| crystal | symmetry | system | theory | remark | result |
|---|---|---|---|---|---|
| reaction Ni(tmeda)Cl2* → Ni(tmeda)Cl* + Cl* on Al/Ni-terminated NiAl(110) precovered with 3.0 CH3CH(CH2)CH3 per nm² | - | 1.64 nm² cell, tmeda: tetramethylethylenediamine | RPBE//rev-vdW-DF2 | the barrier may be far too high, as the path may not begin at the reactant's lowest pose; may be bound too weakly, as this method favours another spin | ΔE_TS relative to the clean surface (gas-phase reference for both) 2.21 eV |
| pre-reaction complex of the gas-phase ligand exchange SiF(CH3)3 + Al(CH3)3 → Si(CH3)4 + Al(CH3)2F | - | multiplicity = 1 | ωB97M-V//ωB97X-D3(BJ) | not checked against measurements | 298 K enthalpy referenced to the isolated reactants -51.5 kJ mol⁻¹ |
| Cl-precovered Ir(111) (7.8 Cl per nm²) with adsorbed CH2CH2I | - | surface cell area 1.03 nm² | optB88-vdW//rev-vdW-DF2 | the same calculation in rev-vdW-DF2 missed its lab check on clean surfaces; the search may have missed a lower arrangement of the layer | formation energy relative to CH4(g), HI(g) and H2(g) 1.86 eV; ΔΔE_ads vs. clean surface (positive = weaker binding) 1.46 eV |
| gas-phase protolysis Ru(dmpd)2 + N2H4 → Ru(NH2NH)(dmpd) + Hdmpd | - | Hdmpd: 2,4-dimethyl-1,3-pentadiene, dmpd: 2,4-dimethylpentadienyl | ωB97X-D3(BJ) | - | newly formed Ru–N bond distance in product 1 1.95 Å; BO_Mayer(Ru–N) of the new bond in product 1 1.17; Hirshfeld partial charge on the Ru atom of the first product 0.34 e; new H–C bond length in the second product 1.10 Å; Mayer bond order of the new H-C bond in the second product 0.96 |
| substitutional Hf on the Si site near the Si(001) surface covered with HfO2 | - | d = 0.4 Å into a-HfO2 from the lower Si(001) interface (interface 2), site bonded to 2×O + 2×Si | DFT-HSE06 | one site in one model; includes a wider rearrangement of the stack; not converged with the cell's size; this method missed its lab check | spacing of the (q/q−1) and (q+1/q) charge transition levels, U_eff = ε(q/q−1) − ε(q+1/q), at q = +1 0.43 eV |
| cubic yttrium sesquioxide | - | zirconium substituting for yttrium, on Y bonded to 6 O at 2.28 Å on average, magnetization 1 μB per cell at charge 0 and 0 μB per cell at charge -1, not the lowest-energy form at charge 0 | DFT-r2SCAN | - | offset ΔQ of the potential energy curve minima for charge states 0 and -1 2.80 amu^½ Å; peak atomic displacement for the 0/-1 charge-state pair 0.23 Å |
| In-Zn-O in the amorphous phase (In:Zn at. ratio 5:1) | - | In atom (bonded to 5 O; 3.17 Å from the defect) at interstitial H (charge +1; as a hydroxyl; nearest metals In at 2.7 Å, Zn at 2.7 Å, In at 2.8 Å, In at 2.9 Å and In at 3.2 Å) | LAK on r2SCAN geometries | such values missed their lab check, which had only other elements; a learned potential made the glass; includes a lasting rearrangement of the glass | ¹¹⁵In nuclear quadrupole coupling constant (C_Q) 275 MHz |
| zinc-blende gallium monophosphide | - | copper substituting for gallium, charge -2, atom: P with 1 Cu at 2.27 Å and 3 Ga at 2.32 Å, 2.3 Å from the defect | PBEsol ΔSCF on r2SCAN geometries | such values missed their lab check, which had only other elements; one k-point can split like atoms by about 0.3 eV | change in phosphorus 2p binding energy from its perfect-crystal value -0.96 eV |
| reaction 2 NiCp(NO)(g) + 3 Al(CH3)3(g) + 21/2 H2(g) → Ni2Al3(s) + 2 CpH(g) + 9 CH4(g) + 2 NH3(g) + 2 H2O(g) | - | - | rev-vdW-DF2 | this method missed its lab check, putting depositions too far uphill | reaction energy (electronic) -15.53 eV; reaction free energy at 200 °C with each gas at 1 bar -12.94 eV; reaction free energy at 300 °C with each gas at 1 bar -12.77 eV; reaction free energy at 400 °C with each gas at 1 bar -12.56 eV |
| In-Ga-Zn oxide (amorphous, 1:2:1 metal atomic ratio) | - | Ga atom (bonded to 4 O and 1 H; to 4 O without the defect; 1.77 Å from the defect) at interstitial H (charge -1; as H on metal; nearest metals Ga at 1.6 Å, Ga at 1.8 Å, Ga at 2.8 Å, In at 3.0 Å and Ga at 3.2 Å) | DFT-r2SCAN | such values missed their lab check; a learned potential made the glass; usually not the lowest form at this charge | ⁷¹Ga quadrupole coupling constant (C_Q) -17.6 MHz; asymmetry parameter of the nuclear quadrupole interaction 0.40 |
| TiO2 in the rutile structure with Ti partially replaced by Y and Sb (1 and 1, respectively, in 16 formula units) | - | lowest-energy configuration found, relaxed to zero stress, space group Cm, parent rutile axes with a ≤ b | r2SCAN+rVV10 | not checked against measurements; the rutile cell can't hold a distortion that may lower it | a-axis lattice constant 4.620 Å; b-axis lattice constant 4.620 Å; lattice constant c 3.001 Å; unit-cell volume per formula unit (V/Z) 32.03 Å³; maximum deviation of the cell angles from 90° 0.5 ° |
| adsorbed Al(CH3)3 on Me-amd-precovered (2.5 nm⁻²) Al/Sc-terminated Al3Sc(111) | - | 2.03 nm² cell, Me-amd: N,N'-dimethylacetamidinate | rev-vdW-DF2 | the layer rearranges into a higher form than its reference, and a lower one may exist | net charge of the adsorbed species by Bader analysis -0.30 e; adsorption-induced work function change 0.33 eV; harmonic ν_max of the adsorbate 2992 cm^-1 |
| hydroxylated α-Al2O3(0001), with 15.3 bridging OH per nm² | - | band of the symmetric Ru-C stretch of C bonded to O and Ru (mixed with the symmetric Ru-C stretch of C bonded to three C and Ru; skeletal bend at C bonded to three C and Ru; one mode per cell) at the reacting site after the step Ru(dmbd)(CO)3 → Ru(dmbd)(CO)2* + CO (dmbd = 2,3-dimethylbutadiene), 1.4 nm² cell | DFT-PBEsol | not checked against measurements; the product may have lower forms | IR intensity per cell with the field normal to the surface 0.8 km/mol |
| zinc-blende cadmium(II) telluride | F-43m | cobalt substituting for cadmium | DD-RSH-CAM | this method missed its lab check | stable dopant charge state q (the only one) 0.00 e |
| MoN | Pnma | Nb on Mo's site | RPBE on r2SCAN geometries | not checked against measurements; the perfect host can distort, which makes this less sure | dissolution energy of Nb with elemental bulk Nb and Mo as reference states -1.17 eV |
| gaseous SeMePh | - | name: methyl(phenyl)selenium | PBE0-D3(BJ)//ωB97X-D3(BJ) | not checked against measurements; the ion is at best metastable | EA (adiabatic, anion made up of loosely associated fragments) -0.21 eV; VDE of the anion (dissociated into weakly bound fragments) 2.29 eV |